DFT results

[HSE06-D3(BJ)//r²SCAN+rVV10] hydroxylated α-cristobalite SiO2(101) with 4.9 single silanols per nm², etch step (*O)2SiF2 + HCl(g) → (*O)SiClF2 + *OH (HCl breaking the Si-O back bond; once the site has reacted with 1 HF), cell area 1.63 nm² (remark: r2SCAN+rVV10 missed its lab check on barriers): activation barrier (from the adsorbed state) = 1.65 eV, transition-state energy (relative to the separated reactants) = 1.15 eV, reverse barrier = 0.93 eV
[r²SCAN+rVV10] H-covered Si(001)-2×1, strained by −1.5% in its plane, reaction SiCl2(g) + H* → SiHCl2* (insertion in a surface bond) at a surface Si atom, 2.29 nm² cell (remark: not checked against measurements): activation barrier (from the adsorbed state) = 0.53 eV, transition-state energy (relative to the separated reactants) = -0.06 eV, reverse barrier = 1.95 eV, overall barrier (largest rise from any state to a later one) = 0.53 eV